RPBE gives ilmenite TiFeO3 (R-3) a density of states within about 0.2 eV of the Fermi level of 0.439 states/eV per atom, a spin polarisation near the Fermi level of -100 % and a largest spin moment on one atom of 3.407 μB. Experimentally, it has an ordered moment of 4 μB (ilmenite, for Fe).
SevenNet-l3i5 (machine-learned potential) gives Pb₂HfTiO₆ (Amm2, #38) an energy of formation of -2.44 eV per atom.
DFT-PBEsol gives hcp Rh (P63/mmc) (+1.6% uniaxial strain along [11-20]) a density of states within about 0.2 eV of the Fermi level of 1.751 states/eV per atom, an energy relative to the unstrained cell of 3.989 meV/atom and a uniaxial stress, positive in tension of 5.721 GPa.
DFT (LDA) gives Sr2TiMnO6 (P4/mmm) (+2% uniaxial strain along [100]) (remark: not the ground state) a largest spin moment on one atom of 2.514 μB, an energy relative to the unstrained cell of 3.838 meV/atom and a uniaxial stress, positive in tension of 5.751 GPa.
PET-OMat-S (machine-learned potential) predicts that ordered ZnS₀.₇₅Se₀.₂₅ (P3m1, #156) (at p = 3 GPa) has a volume of 20.2 Å³ per atom.
DFT-PBEsol gives KFeTe₂ (C2/c, #15) a largest spin moment on one atom of 2.939 μB.
PET-OMat-S (machine-learned potential) predicts that Ni₂Cu₃Al₃ (P4mm, #99) has a volume of 12.6 Å³ per atom.
DFT-PBEsol predicts that LiLaV₂O₇ (I4̄m2, #119) (uniaxial [110] strain of +2%) (remark: doubtful: the gap is so narrow that the bands may be inverted) has a mean electron mass of 0.42 electron masses.
GFN1-xTB (tight binding) predicts that Si3C (P-4m2) (+3.6% biaxial strain in the (001) plane) has a lowest optical phonon at the zone centre (negative if imaginary) of 179.8 cm⁻¹.
DFT-PBE predicts that Fe2Co4InSi (R-3m) (+1% biaxial strain in the (0001) plane) has a strain normal to the (0001) plane of -0.792 %.
DFT-PBE gives Mg₃Hg₃Se₅S (Cm, #8) (+1.5% (001) biaxial strain, out-of-plane dimension fixed) (remark: doubtful: the gap is so narrow that the bands may be inverted) a mean electron mass of 0.04 electron masses.
DFT-r2SCAN predicts that ordered HgS₀.₅Se₀.₅ (Cm, #8) has a volume of 27.9 Å³ per atom.
MACE-MPA-0 (machine-learned potential) gives Pb₃CdSn₂Te₆ (Amm2, #38) an energy of formation of -0.36 eV per atom.
DFT-PBEsol predicts that ordered In₀.₇₅Ga₀.₂₅Te (I422, #97) (-3% equibiaxial strain in (110)) has an energy relative to the unstrained cell of 13.13 meV/atom and a mean in-plane stress, positive in tension of -2.536 GPa.
DFT-PBEsol predicts that Nb₃Ag (Pm3̄m, #221) has a density of states within about 0.2 eV of the Fermi level of 1.267 states/eV per atom and a mean Fermi velocity of 3.836 10⁵ m/s.
rev-vdW-DF2 predicts that eta-Hf₃N₂ (R3̄m, #166) (+1% equibiaxial strain in (0001)) has a density of states within about 0.2 eV of the Fermi level of 0.307 states/eV per atom, an energy relative to the unstrained cell of 3.704 meV/atom and a mean in-plane stress, positive in tension of 4.316 GPa.